When Si: the Si(001) surface with 1 C and 2 H added, and 2 Si removed, structure 1a4b98 is calculated with PBEsol, the energy relative to the initial configuration is -1.79 eV. We ran PBEsol on HfO2: monoclinic HfO2 with 1 Mg and 1 O added, in charge state +2, structure 644dd8 and found that its energy relative to the initial configuration is -0.31 eV.